Simulation summary

IrO2 in P42/mnm, Ca migration by the vacancy mechanism, on Ir's site, paired with a vacancy of Ir by optB86b-vdW on r2SCAN geometries (remark: not checked against measurements; a structure wasn't relaxed in its final electronic state; activation energies built on it missed their lab check) -> Em (3D) 4.44 eV, highest transition-state energy among the impurity hops, referenced to the ground-state impurity–vacancy complex 1.82 eV
near-interface N–H complex (N on the Si site) in HfO₂/Si(001), 8.2 Å deep in Si, interface 2, bottom Si(001)/HfO₂ interface by DFT-r2SCAN (remark: one site in one model; the passivant doesn't stay bonded at the defect; this method missed its lab check) -> equilibrium Si-H bond length, charge state 0 1.473 Å, Si-H stretch harmonic vibrational frequency in the 0 charge state 2255 1/cm, anharmonic Si–H stretching frequency, charge state 0 2159 1/cm, Si-D stretch frequency in the harmonic approximation, charge state 0 1622 1/cm, anharmonic ν(Si-D), q = 0 1573 1/cm
amorphous InGaZnO_x (In/Ga/Zn molar ratio 2/3/1), In atom (with a share of the trapped electrons; neighbours O at 2.17, 2.31 and 2.47 Å; nearest metal Ga at 2.87 Å; 1.45 Å from the defect) at an O vacancy with one H 2.0 Å away (charge -1; as H on metal; the missing O was bonded to 1 In and 2 Ga; the metals nearest to the vacant site are In at 1.5 Å, Ga at 2.0 Å, Ga at 2.6 Å, Zn at 3.3 Å and Ga at 3.4 Å) by DFT-r2SCAN (remark: a learned potential made the glass; it may ionize in a larger cell; metals trap two of the electrons, and in HSE06 such forms are almost never as stable as charge +1) -> change in s-orbital occupation in the atomic sphere relative to the same atom in the defect-free structure 0.35
nitrogen substituting for oxygen near the interface of amorphous SiO₂ on amorphous InGaZnO₄, at a depth of 3.0 Å in amorphous InGaZnO₄ from interface 1, with 1 Ga, 1 In and 2 Zn nearest neighbors by DFT-HSE06 (remark: one site in one model; includes a wider rearrangement of the stack; not converged with the cell's size; an unsure charge correction; its depth differs with its charge; this method missed its lab check) -> effective Hubbard correlation energy U of the defect at charge +4 -0.60 eV, effective Hubbard correlation energy U of the defect at charge +3 -0.05 eV, effective Hubbard correlation energy U of the defect at charge +2 -1.34 eV
a single Al adatom at an A step (with a square microfacet), with Ti in every second site of its edge, of Al(111) by r2SCAN+rVV10 (remark: this method missed its lab check on barriers; the slab's magnetism may be an artefact; the added element's arrangement is assumed) -> migration barrier along the step bottom, by hopping 0.654 eV, Ehrlich–Schwoebel barrier for hopping (step-descent saddle energy minus terrace saddle energy) 0.221 eV
amorphous InGaZnO_x (In/Ga/Zn molar ratio 1/1/2), O atom (neighbours Zn at 1.96 Å (which has 3 O), Ga at 2.03 Å (3 O), In at 2.13 Å (5 O), Zn at 2.19 Å (4 O); 2.96 Å from the defect) at an O vacancy (charge 0; the missing O was bonded to 2 In, 1 Ga and 1 Zn; nearest metals Ga at 1.6 Å, In at 1.9 Å, Zn at 2.3 Å, In at 2.7 Å and Ga at 3.0 Å) by DFT-r2SCAN (remark: such values missed their lab check; a learned potential made the glass; includes a lasting rearrangement of the glass; the sign means little, as η is near 1) -> ¹⁷O NMR quadrupolar coupling parameter C_Q 3.47 MHz, asymmetry parameter of the nuclear quadrupole interaction 0.90
clean (101̄0) facet of AlN, etch step COF2(g) → COF (on 1 Al and 1 N) + F (on 1 Al), with the surface's Al-N formed, and Al-N parted (COF2 breaking its C-F bond), lateral cell size: 0.93 nm² by r2SCAN+rVV10 (remark: crowded by its periodic images; charges from the smooth valence density) -> total Bader charge Q of the gas-derived atoms in the adsorbed-product structure -0.68 e
interstitial B at the coincidence interface of C54 TiSi2(001) with Si-terminated 3C-SiC(111), one solute atom per 0.59 nm², matched at 3:7 surface cells, rotated by 10.7°, SiC strained by 1.6% and 1%, with a the shortest axis and c the longest by RPBE (remark: the same calculation in r2SCAN missed its lab check; an idealized interface, with no sites tried inside the SiC; may depend strongly on the coverage; a lower, rearranged form isn't counted) -> effect of solute on work of separation, per solute atom, Rice-Wang (positive = cohesion-enhancing, negative = embrittling), TiSi₂-side fracture surface carrying the solute -0.57 eV
ZrSiO₄ (zirconium orthosilicate) in #141, silicon vacancy defect next to a phosphorus-for-silicon substitution (VSi–PSi), lowest-energy structure taken separately for each charge by DFT-HSE06 (remark: the supercell may bias an open shell's anisotropy; not checked against measurements) -> formation energy sensitivity to equibiaxial tensile strain in the (001) plane for the defect with charge 0, ∂E_form/∂ε -131 meV/%, strain derivative of the defect formation energy for uniaxial stress along [100] (tensile strain positive), charge state 0, minimum over defect orientations -118 meV/%, strain sensitivity of the defect formation energy under [100] uniaxial tensile stress, signed maximum over orientations (q = 0) -7 meV/%
a-In-Ga-O (cation ratio In:Ga = 2:1), In atom (bonded to 6 O; 3.66 Å from the defect) at interstitial H (charge +1; as a hydroxyl; nearest metals In at 2.4 Å, In at 2.4 Å, In at 2.7 Å, Ga at 2.7 Å and Ga at 2.9 Å) by DFT-r2SCAN (remark: not checked against measurements; a learned potential made the glass; without the cell's charged background, about 0.2 eV higher per unit of positive charge; with the core hole its sign may differ) -> In 1s binding energy shift in the initial-state approximation, relative to the In mean in the pristine film 0.10 eV, In 1s binding energy shift without final-state effects, relative to the same atom in the absence of the defect -0.01 eV
additional hafnium atom in the amorphous Cu₅₀Ta₅₀ matrix, atom relaxed after insertion at the largest voids, unweighted mean over sites by DFT-r2SCAN (remark: this method missed its lab check; a learned potential made the glass; some hops end in hardly any well; single hops understate the barrier to diffusion) -> smallest single-jump activation barrier 1.48 eV
silicon nitride wet-etch step in which aqueous HF with HCl breaks the Si-N bond of the model cluster Si(NH₂)F₂-N(SiH₃)₂, associative route in 1 M pre-associated etchant with 3 extra explicit solvent waters by ωB97M-V/SMD//B3LYP-D4 (remark: this method missed its lab check; a structure keeps a stray imaginary mode; probably overstates the barrier, as another protonated group would leave first; ωB97M-V's Si-N barriers are far below those from measured etch rates) -> Gibbs free energy of activation ΔG‡ at 25 °C for the greatest climb from the reactants or any previously reached minimum 34.5 kJ/mol, log10(k_Eyring/s⁻¹) per bond at 25 °C with 1 mol/L pre-associated etchant 6.7
TaC (tantalum monocarbide) in #225, Cd solute, chemical potentials bounded by the elemental phases or spontaneous vacancy formation, competing compounds not considered by PBEsol on r2SCAN geometries (remark: the same calculation in r2SCAN missed its lab check) -> activation energy for C-vacancy-mediated diffusion at equilibrium under Ta-rich conditions, referenced to the most stable site 5.32 eV, Q (V_C mechanism, equilibrium, C-rich, from the most stable site) 6.61 eV
4H-silicon carbide in #186, gallium-for-silicon substitution next to a boron-for-carbon substitution (GaSi–BC), 4H polytype, charge -1, spin 1/2, on the hexagonal site of Si and the quasi-cubic site of C, about Cs symmetry, nucleus: C with 4 Si at 1.87 to 1.90 Å, 2.99 Å from the atom with the most spin, mean of 2 alike by DFT-HSE06 -> A_iso(¹³C) 15.7 MHz, b(¹³C) (where A∥ = a + 2b) 5.45 MHz, spin density integrated over the atom's Voronoi cell 0.050 electrons, integrated s spin density inside the atomic PAW sphere 0.004 electrons, p contribution to the site's PAW-sphere spin magnetisation 0.029 electrons
(001)-oriented polar orthorhombic Hf₀.₅Zr₀.₅O₂ (space group Pca2_1) between short-circuited titanium-terminated TiN(111) electrodes, 8 cation planes thick, ordered alloy, rock-salt TiN strained to fit the film, abrupt single-domain model, polarization counted from cubic fluorite, with Y in place of all the outermost cations and 1/2 O removed for each outermost cation at its top interface by LDA on r2SCAN+rVV10 geometries (remark: not checked against measurements; such voltages were far off in lab checks, mostly with the wrong sign) -> built-in bias from the top-minus-bottom electron barrier difference at zero electric displacement 0.65 V
Si₃H₈ adsorbed on Si-terminated Mo₃Si(110) precovered with 7.4 Br per nm², periodic surface cell of 1.35 square nanometres by rev-vdW-DF2 (remark: a rough estimate, and no saddle) -> penetration barrier through the adlayer, relative to the gas-phase molecule 0.67 eV